Calculations on Ta on Hf's site next to Y on Hf's site in monoclinic HfO2 in P21/c (charge +1, spin 1/2, about C1 symmetry, nucleus: O with 2 Hf at 2.14 to 2.15 Å and 1 Y at 2.37 Å, with the most spin) with PBEsol on HSE06 geometries yield an isotropic hyperfine parameter a for ¹⁷O of -17.6 MHz, a ¹⁷O anisotropic hfi parameter (A∥ − a)/2 of -68.2 MHz, an eQV_zz/h at the ¹⁷O nucleus of -7.62 MHz and a N↑ − N↓ in the atom's Voronoi cell of 0.468 electrons.
With DD-PBE0 on HSE06 geometries, we obtain for interstitial O adjacent to Si replacing Al in α-alumina (charge 0, spin 1/2, about C1 symmetry, nucleus: O with 3 Al at 1.85 to 2.16 Å and 2 O at 1.89 to 2.08 Å, part of the defect and with the most spin) (remark: this charge is never the stable one) an isotropic hyperfine parameter a for ¹⁷O of -78.9 MHz, a ¹⁷O anisotropic hfi parameter (A∥ − a)/2 of -87.4 MHz, an eQV_zz/h at the ¹⁷O nucleus of -7.40 MHz and a N↑ − N↓ in the atom's Voronoi cell of 0.494 electrons.